Computed values

Crystal & Space group & System & Functional & Result \\
\hline
Ta & No. 229 & F interstitial at a ⟨100⟩ edge dislocation, slip vector ⟨100⟩ on (011), line sense along ⟨011⟩, one defect per 9.3 Å of dislocation length & PBEsol & distance from F to its nearest atom (at the core) 2.14 Å; Löwdin charge of F (at the core) -0.32 e; distance of its best site from the core's centre 2.2 Å; excess Voronoi volume of its best site in the clean core 9.8 % \\
GaAs & No. 216 & fluorine interstitial at the As-core 90-degree Shockley partial, Burgers vector 1/6⟨112⟩, line along ⟨110⟩, glide plane (111), core structure: glide set, with the double-period reconstruction, one defect per 16.0 Å of line & r2SCAN & distance from F to its nearest atom (in the bulk, charge -1) 2.30 Å; Löwdin charge of F (in the bulk, charge -1) -0.52 e \\